First-principles data

We ran DFT (r2SCAN) on an isolated Al impurity in MgSi23 in Pm-3n and found that its solution enthalpy ΔH_sol of aluminum is 0.26 eV, its heat of solution of aluminum at its solubility limit is 0.26 eV and its lattice volume change per dissolved aluminum atom is 7.8 Å3. When Ti2AlO5 in Cmcm is calculated with r2SCAN+U (remark: the magnetic order is undecided), the net magnetization is 0.12 Bohr magnetons per atom.